DFT results

incoming H atom adsorbed on Ru(10-15) with 11.8 O per nm² already on the surface, simulation cell of 1.35 nm² in the surface plane | rev-vdW-DF2 (remark: the search may have missed a lower arrangement of the layer) | q<sub>ads</sub> (Bader) -0.21 e | change in work function due to adsorption -0.15 eV | ω<sub>max</sub> of the adsorbate (harmonic) 1271 cm^-1